Computed values

| compound | system | method | remark | result |
|---|---|---|---|---|
| alpha-Al2O3 | Tc incorporated on the Al sublattice (Tc(Al)), charge +3, spin 1/2, about C1 symmetry | r2SCAN on HSE06 geometries | - | total spin population on the Al atoms 0.03 electrons; total spin population on the O atoms 0.22 electrons; total spin population on the Tc atoms 0.76 electrons |
| the reaction Ir(C2H4)2(acac)* → Ir(C2H4)2* + acac* on Ir(211) precovered with 1.6 acac per nm² | 1.82 nm² cell, acac: acetylacetonate | rev-vdW-DF2 | the layer has a lower arrangement that the search missed; the layer rearranges into a higher form than its reference, and a lower one may exist; the search may have missed a lower arrangement of the layer; DFT didn't follow the whole path | Ir–O distance in the transition state, breaking bond 2.25 angstrom; magnitude of the imaginary frequency at the transition state in the rigid-slab approximation 78 1/cm; total net Bader charge of the adsorbed species in the TS geometry -0.17 e; zero-point energy correction to the forward activation energy -0.04 eV |